{"compound": "La2Ni2O5", "space_group": "C2/c", "method": "r²SCAN+U", "energy lowering from the most stable collinear to a spiral spin structure [meV per magnetic atom]": 0.0, "portion of the energy cost of twisting the magnetic order offset by frustrated couplings [%]": 0.00, "angular deviation δθ from collinearity for the nearest twisted spin pair in the magnetic spiral [degrees]": 0.00, "spin-spiral rotation angle per unit length [° per nm]": 0}
{"compound": "GaIr2SrSi", "space_group": "P4/nmm, No. 129", "method": "r²SCAN", "magnetization M [μB per atom]": 0.00}
{"compound": "InPt2Y", "space_group": "Fm-3m, No. 225", "method": "r²SCAN+rVV10", "cell volume per atom [A^3/atom]": 19.1}
{"compound": "Co12NdB6", "space_group": "R-3m, No. 166", "system": "(10-10)-oriented surface", "method": "r²SCAN", "surface energy σ [J/m2]": 2.67}
{"compound": "GaCu2BS4", "space_group": "I-4, No. 82", "method": "r²SCAN+rVV10", "formation energy [eV/atom]": -0.58}
{"compound": "Al3Tb2Ge4", "space_group": "Cmce, No. 64", "method": "r²SCAN", "cell volume per atom [A^3/atom]": 19.2}
{"compound": "Co3Ni13", "space_group": "Amm2", "method": "r²SCAN", "incompressibility [GPa]": 220}
{"compound": "V4Ni2O9", "space_group": "Cc, No. 9", "system": "(10-1)-oriented surface", "method": "r²SCAN", "surface energy σ [J/m2]": 1.24}
{"compound": "ZnCd4Te5", "space_group": "I-4, No. 82", "system": "(210)-oriented surface", "method": "r²SCAN+rVV10", "surface energy σ [J/m2]": 0.38}
{"compound": "nickel carbide (Ni3C)", "space_group": "R-3c, No. 167", "method": "PBEsol+DMFT at 600 K with a fixed double counting", "magnetic-ion character at the poorer band edge in DMFT, set to 0 if gapless or if a wide band determines the gap [%]": 0.00}
{"compound": "HfTe", "space_group": "P4/nmm", "method": "optB86b-vdW", "formation energy [eV/atom]": -0.69}
{"compound": "ZnBa2Si2O7", "space_group": "P-42_1m, No. 113", "method": "G0W0 with the Bethe-Salpeter equation (from r²SCAN)", "lowest zero-momentum exciton energy EX (G0W0/BSE) [eV]": 6.35, "calculated exciton binding energy included in the optical gap [eV]": 0.89}
{"compound": "InLiSi2O6", "space_group": "C2/c, No. 15", "method": "r²SCAN+rVV10", "mass per unit volume [g/cm^3]": 4.08, "energy above the convex hull of competing phases [meV atom⁻¹]": -2, "cohesive energy per atom [eV/atom]": 5.80}
{"compound": "AuLaSb2", "space_group": "P4/nmm, No. 129", "method": "rev-vdW-DF2", "formation energy [eV/atom]": -0.79}
{"compound": "B2 ScMg", "space_group": "Pm-3m", "method": "r²SCAN", "cell volume per atom [A^3/atom]": 23.3}
{"compound": "corundum (aluminum oxide)", "system": "(0001)-oriented surface", "lab value": "Al2O3 (R-3c): mean surface energy = 1 J/m² (from equilibrium with liquid nickel, sessile drop)", "method": "r²SCAN", "surface energy σ [J/m2]": 1.88}
{"compound": "V2HfO6", "space_group": "C2/m, No. 12", "method": "r²SCAN+U", "modulus of rigidity [GPa]": 41, "Young's modulus [GPa]": 105}
{"compound": "Pt2Rh4Ce2B", "space_group": "P4/mmm, No. 123", "method": "r²SCAN", "cell volume per atom [A^3/atom]": 15.9}
{"compound": "HgLiAsO4", "space_group": "I-4, No. 82", "system": "(101)-oriented surface", "method": "r²SCAN", "remark": "may be polar", "surface energy σ [J/m2]": 0.47}
{"compound": "CuZr2Si", "space_group": "P2_1/m, No. 11", "method": "r²SCAN", "largest site-resolved magnetic moment [μ_B]": 0.12, "magnetisation μ0M [T]": 0.07, "spin polarization ratio at the Fermi energy (absolute value) [%]": 1}
{"compound": "Sr3Co2O6", "space_group": "C2/m", "method": "HSE", "calculated smallest direct gap [eV]": 2.83, "mass per unit volume [g/cm^3]": 5.30, "energy above the convex hull of competing phases [meV atom⁻¹]": 13}
{"compound": "ThNi5P2", "space_group": "Immm", "method": "GGA-PBEsol", "modulus of rigidity [GPa]": 73, "Young's modulus [GPa]": 195}
{"compound": "Sc2Sr3O6", "space_group": "R-3c, No. 167", "method": "r²SCAN", "formation energy [eV/atom]": -3.38}
{"compound": "LuNiC2", "space_group": "Cm", "system": "double counting: fixed, bands: r2scan, kelvin: 600", "method": "r²SCAN+DMFT at 600 K with a fixed double counting, paramagnetic", "charge gap of the paramagnetic DMFT solution [eV]": 0.0, "ratio of the DMFT effective mass to the band mass": 1.08}